With r2SCAN, we obtain for Ba2Br2HgO2 [C2/m] (remark: doubtful) a harmonic average of the effective mass of holes over crystal directions of 3.010 m_0.
Calculations on a Pt dopant on a Pd site in a sheet of FeO6Pd2 (sublattice concentration 1/8) with LDA (remark: doubtful: it includes the strain energy of another functional's geometry) yield an energy of substitution of -0.16 eV.